| Formula | Symmetry | System | Method | Remark | Result |
|---|---|---|---|---|---|
| BaCu2P2 | P4/nmm | (100) surface, 6.3 Å film | GGA-PBEsol | - | density of states within about 0.2 eV of the Fermi energy 0.509 states/eV per atom |
| Fe3Mn (110) surface | P4/mmm, no. 123 | 7.8 Å thin film | GGA-PBEsol | - | density of states within about 0.2 eV of the Fermi energy 1.179 states/eV per atom; electron spin polarization in an energy window around EF 18.56 %; max. atomic spin moment ms 2.467 μ_B |
| AuPtFe2 (110) surface | P4/mmm, no. 123 | 3.8 Å thin film | DFT-LDA | - | density of states within about 0.2 eV of the Fermi energy 0.827 states/eV per atom; electron spin polarization in an energy window around EF -61.74 %; max. atomic spin moment ms 2.859 μ_B |
| Nb5V | C2/m | (010) surface, 20.4 Å film | optB88-vdW | - | density of states within about 0.2 eV of the Fermi energy 1.423 states/eV per atom |
| Cu5Pd4 (110) surface | I4/mmm, no. 139 | 5.7 Å thin film | r2SCAN+rVV10 | doubtful | density of states within about 0.2 eV of the Fermi energy 0.470 states/eV per atom |
| CuYSi (11-20) surface | P63/mmc, no. 194 | 8.2 Å thin film | GGA-PBEsol | - | density of states within about 0.2 eV of the Fermi energy 0.461 states/eV per atom |
| GaPt2Sc2 | - | thin film exposing the (100) face, thickness ≈ 8 Å, indices referred to the ordered cell, Al substituted for the outermost Ga | HSE | - | density of states within about 0.2 eV of the Fermi energy 0.532 states/eV per atom |
| IrNb8 (100) surface | I4/mmm, no. 139 | 14.5 Å thin film | r²SCAN | - | density of states within about 0.2 eV of the Fermi energy 0.993 states/eV per atom |
| W6Ta (10-10) surface | R-3, no. 148 | 10.3 Å thin film | GGA-PBEsol | - | density of states within about 0.2 eV of the Fermi energy 0.702 states/eV per atom |
| Sn3TeSe3 (100) surface | P21/m, no. 11 | 8.8 Å thin film | r²SCAN | - | density of states within about 0.2 eV of the Fermi energy 0.296 states/eV per atom |
| SnMn (10-10) surface | P6/mmm, no. 191 | 12.3 Å thin film | r²SCAN | - | density of states within about 0.2 eV of the Fermi energy 0.658 states/eV per atom; electron spin polarization in an energy window around EF -26.43 %; max. atomic spin moment ms 3.642 μ_B |
| HfTa2SnSe8 | P2/m | sheet, 1 layer | r2SCAN+D3(BJ) | - | density of states within about 0.2 eV of the Fermi energy 0.212 states/eV per atom |